* [Fe(C2H3O2)(OH)(H2O)4]⁺(aq), octahedral, sextet, ligand bound by 1 carboxyl O; ligand, in any protonation state: acetate: B3LYP-D4/C-PCM with no outer waters length of the bond between Fe and the carboxyl O of the ligand 2.025 Å, bond distance between iron and the hydroxyl oxygen 1.844 Å, minimum Fe–O(H2O) bond distance 2.073 Å, longest Fe–O(aqua) distance 2.138 Å